Computed values

* (101)-oriented alpha-cristobalite SiO2 with 4.9 Q3 Si-OH surface sites per nm², band of the bend of OH bonded to Hf and Zr (the higher in wavenumber of 2 such; one mode per cell) at the reacting site after the step Hf-O-H* + ZrCl4 → Hf-O-ZrCl3* + HCl (earlier: HfCl4 binds at O-H and loses Cl as HCl, then H2O replaces the grafted group's Cl with OH, releasing HCl (three times)), simulation cell of 1.6 nm²: r2SCAN+rVV10 (remark: not checked against measurements; the product may have lower forms) infrared band strength per cell for out-of-plane polarisation 66 km/mol
* bare Si(001) slab with the (2×1) reconstruction, band of the antisymmetric Si-Cl stretch of Cl bonded to Si (one mode per cell) at the reacting site after the step SiH2Cl2(g) → SiHCl2* + H* (at neighbouring atoms of two dimers in one row (bare Ge and bare Ge)), simulation cell of 2.4 nm²: GGA-PBEsol (remark: not checked against measurements; the product may have lower forms) infrared band strength per cell for out-of-plane polarisation 11 km/mol